DFT results

K4BrCl3 (space group Pm-3m) was studied in HSE03 (remark: doubtful: it includes the strain energy of another functional's geometry), where its energy of mixing from KCl and KBr in the Fm-3m structure equals 7.338 meV/atom.
K4Br3Cl (space group Pm-3m) was studied in revPBE+D3(BJ) (remark: doubtful: it includes the strain energy of another functional's geometry), where its energy of mixing from KCl and KBr in the Fm-3m structure equals 7.208 meV/atom.